Simulation summary

DFT-r2SCAN predicts that ZrSi$_{64}$ in #215 has a Zr 4d electron count per atom (filled states) of 3.7, a zirconium 4d band centre (filled states only, Fermi level at zero) of -3.34 eV, a Si 3p electron count per atom (filled states) of 2.8 and a silicon 3p band centre (filled states only, Fermi level at zero) of -4.47 eV. DFT-HSE06 gives Mn(N$_{2}$H$_{5}$)Cl$_{3}$·2H$_{2}$O in #14 a computed band-gap energy of 5.57 eV.